compound, space group, system, functional, remark, result
TaNi7 intermetallic, "P-6m2, No. 187", "neutral Ni vacancy (site 3 of 3), 24 atoms per supercell", HSEsol, -, density of states within about 0.4 eV of the Fermi level 0.699 states/eV per atom
Mg4Au2Ag3, P-3m1, "neutral Mg-on-Ag antisite (8-fold site), 36-atom cell, from the pure elements", PBEsol, -, defect formation energy 0.26 eV
Fe2Co2PtNi intermetallic, "P-3m1, No. 164", "(10-10) face, 3.5 Å slab", r²SCAN, doubtful: it includes the strain energy of another functional's geometry, surface energy 2.25 J/m²
Nb3Mo5, Im-3m, "Ti substituting for Nb, 1 in 12", HSE06, -, density of states within about 0.4 eV of the Fermi level 0.498 states/eV per atom
GaI2 (gallium(II) iodide), "C2/m, No. 12", "neutral Ga vacancy, 24 atoms per supercell", HSE06+D3(BJ), -, computed widest gap near the Fermi level 1.541 eV; computed gap between filled and empty levels 0.242 eV; largest spin moment on one atom 0.158 μB
MgCdSSe, "Cm, No. 8", -, r²SCAN, -, lattice constant a 13.84 Å; lattice constant b 4.181 Å; lattice constant c 11.79 Å
SrAuAg intermetallic, "P-6m2, No. 187", -, PBEsol, -, elastic Debye temperature 172.5 K
TaSiP, P4/nmm, "(100) surface, 10.2 Å film", r²SCAN, -, surface energy 2.12 J/m²
Co2NiPd5, P2/m, -, mBEEF, -, density of states within about 0.4 eV of the Fermi level 0.838 states/eV per atom; spin polarisation near the Fermi level -59.22 %; largest spin moment on one atom 2.085 μB
Ti4GaC3 MAX phase, -, "N atom occupying a C lattice site (site 2 of 2), 16.7% N-doped", r²SCAN, -, density of states within about 0.4 eV of the Fermi level 0.306 states/eV per atom
Ag3In2GaSe6 (silver indium gallium selenide), "C2, No. 5", "neutral antisite In on the Ag sublattice (site 1 of 4), 24-atom cell, chemical potentials of the pure elements", HSE06, -, defect formation energy 1.02 eV
CaGeO3 perovskite, Pnma, "(001) surface, 7.9 Å film", vdW-DF, -, computed smallest direct gap 1.625 eV